Calculated properties

Zr8Zn7Cu (space group Fd-3m, No. 227), far configuration
functional: PBEsol
D(E) averaged from about 0.4 eV below to about 0.4 eV above EF: 0.672 states/eV per atom

LaSc3N2O3 (space group Cm)
functional: MACE-MPA-0+D3(BJ) (machine-learned potential)
aggregate shear-wave velocity VS: 3.233 km s⁻¹
Debye temperature from elastic constants: 451.4 K

Sr4TaTi3O12 (space group Im-3m, No. 229)
functional: r2SCAN+SOC
D(E) averaged from about 0.4 eV below to about 0.4 eV above EF: 0.172 states/eV per atom

A15 Ta3Au, Ti on the Au site (Ti(Au)), on 1 of 8 sublattice sites
functional: r2SCAN
D(E) averaged from about 0.4 eV below to about 0.4 eV above EF: 0.973 states/eV per atom